r2SCAN+rVV10 predicts that wurtzite AlN co-doped with B (4.17% of cation sites) and La (4.17% of cation sites) (zero pressure, one Al44B2La2N48 SQS) has a mass per unit volume of 3.550 g/cc, an effective IR-active phonon frequency for E ⊥ c of 615 1/cm and an effective polar phonon frequency along the c axis of 566 1/cm. r2SCAN+rVV10 predicts that SiH2(NEt2)2 adsorbed on bare Si(100), with buckled dimers (p(2×2)) (0.42 intact molecules per nm²) (remark: partly dissociated, with a bond stretched by over 18%; at best metastable, as a reacted form is lower in r2SCAN+rVV10) has a surface distortion energy of 1.04 eV, an adsorbate distortion energy of 4.97 eV, an interaction energy of the deformed adsorbate and surface of -8.67 eV and a nonlocal correlation contribution to the adsorption energy (dispersion) of -0.73 eV. scalar-relativistic r2SCAN gives the isolated neutral Cl–Ir diatomic system (lowest state found, repulsive part of V(R), classical collision of moving Ir with stationary Cl, lab-frame projectile energy) (remark: not checked against measurements) a nuclear stopping cross-section Sn(E) at E = 642 eV of 677 eV Å², a nuclear stopping cross-section Sn(E) at E = 1927 eV of 1310 eV Å², a nuclear stopping cross-section Sn(E) at E = 6422 eV of 2380 eV Å² and a nuclear stopping cross-section Sn(E) at E = 19267 eV of 3680 eV Å². ωB97X-D3(BJ) gives gaseous WF5(OH)⁻ (doublet, anion of: pentafluoro(hydroxo)tungsten) a net atomic charge of tungsten in the Hirshfeld scheme of 0.66 e, a least positive Hirshfeld partial charge among the fluorine atoms of -0.31 e, a most positive fluorine Hirshfeld atomic charge of -0.25 e, a sum of Hirshfeld atomic charges over the OH ligand of -0.24 e, a Hirshfeld spin population on the W atom of 0.79 and a lowest Hirshfeld spin population (Nα − Nβ) on one F atom of 0.00. r2SCAN meta-GGA predicts that an O atom (of a hydroxyl; neighbours Ga at 1.90 Å (which has 4 O), In at 2.29 Å (5 O); H at 0.985 Å; 0.98 Å from the defect) at interstitial H (charge +1; as a hydroxyl; nearest metals Ga at 2.4 Å, Zn at 2.5 Å, In at 2.7 Å, Ga at 2.8 Å and In at 3.1 Å) in amorphous-phase InGaZnO4 (remark: such values missed their lab check; a learned potential made the glass) has a ¹⁷O quadrupole coupling C_Q (eQV_zz/h) of 6.08 MHz and a η (EFG) of 0.52. transition-state theory on r2SCAN+rVV10 gives the reaction aniline → C6H6N* + H* (by C-H scission, on the surface's metal atoms) on (0001)-oriented Ru with a (2×2) superstructure of hcp-bound O (one O per four surface Ru atoms) (supercell area 1.01 nm², p_gas = 10 Pa) (remark: this method missed its lab check on sticking probabilities) an Arrhenius Ea of the reaction from the adsorbed state at 250 °C of 0.92 eV, a log₁₀ of the Arrhenius prefactor for the surface reaction starting from the adsorbed state, in s⁻¹, at 250 °C of 12.6, a log10[k(250 °C)/s⁻¹] for the adsorbed precursor state reacting of 3.8, a base-10 logarithm of the reverse rate coefficient in s⁻¹ at 250 °C of 8.4 and a log10 of the reactive uptake coefficient at 250 °C of 0.0. PBEsol on r2SCAN+rVV10 geometries gives a freestanding (100)-oriented nonpolar Pbcn HfO2 thin film with a thickness of 4 cation layers (hkl relative to a 4.9 Å × 5.7 Å × 5.2 Å cell, unpassivated) (remark: not checked against measurements) a surface formation energy (mean of both faces) of 1.93 J/m², an E_rel (reference: bulk monoclinic P21/c) of 1027.0 meV per cation, an energy of the parent bulk crystal relative to the bulk monoclinic (P21/c) phase of 133.1 meV per cation and an absolute value of the vacuum-level discontinuity across the film of 0.00 eV. r2SCAN+rVV10 gives Zn on B's site in h-BN (space group P63/mmc) a nearest-neighbour distance dNN of Zn (neighbour: N), charge 0 of 1.85 Å, an off-centre displacement of the Zn atom at charge 0 of 1.16 Å, a nearest-neighbour distance dNN of Zn (neighbour: N), charge -1 of 1.84 Å and an off-centre displacement of the Zn atom at charge -1 of 1.17 Å.